With r2SCAN on HSE06 geometries, we obtain for the Zn–Cr complex (Zn_Si–Crᵢ) in Si (charge -1, spin 5/2, about C3v symmetry, nucleus: Cr with 1 Zn at 2.48 Å and 9 Si at 2.51 to 2.78 Å, part of the defect and with the most spin) (remark: transition-metal guests' couplings missed their lab check; the orbital term is left out, and may be large; in a test radical the isotropic part was over 25% off the all-electron value) a ⁵³Cr isotropic HFCC a_iso of 5.54 MHz and an anisotropic hyperfine constant b of ⁵³Cr (A∥ = a + 2b) of 0.19 MHz.